Simulation summary

compound, symmetry, theory, formation energy [eV/atom]
TlGaSe2, P-4m2, r²SCAN+rVV10, -0.50
CsTaWN4, I-4, r²SCAN+rVV10, -0.86
Zr₃Ni₆Si₂, Im3̄m, r2SCAN, -0.70
CsAlSb₄, Pnma, HSE06, -0.32
La₄Be₆₁Si₆, P321, r2SCAN, -0.10
SrLaPrCo₂ThO₈, P4mm, r²SCAN+U, -3.01
Cs3AsO3, P213, r²SCAN+rVV10, -1.75
Cu₁₇AuIn₉Ga₉O₃₆, P3m1, r²SCANh, -1.38
Zr₅Pt₂In₄, Pnnm, r2SCAN, -0.71
Zn₂₀Al₁₉As₁₈P₃S₂₀, Cm, r²SCANh, -0.81
Zr₃SbO₈, P1, r2SCAN, -3.15
AsSe₂, C2, r²SCAN+rVV10, -0.10
K₁₆Mo₇O₂₉, Pm, r2SCAN, -2.19
YAgBi₂₂Al₈O₄₈, Pm, r²SCANh, -1.73
GaAlN2, Pna21, HSE06, -1.03
MgMnW₃N₅, P6₃mc, r2SCAN, -0.71
Zn8(NH2)3(OH)2F11, Pm, HSE06, -1.61
CaCo₃V₄O₁₂, P1, r²SCAN+U, -2.21
Cs₂Ba₃Mn₂Mo₃O₂₀, I4̄, r2SCAN, -2.27
YI2, P-3m1, r²SCAN+rVV10, -1.42
ordered Cs₁.₇₅Li₀.₂₅PtBr₂Cl₄, Cm, HSEsol, -1.31
SrRhPtSi, Cmcm, r2SCAN, -1.07
Pb2NiF6, P42/ncm, r²SCAN+U+rVV10, -2.50
Mg₂ZnO₃, Immm, r²SCAN+rVV10, -2.57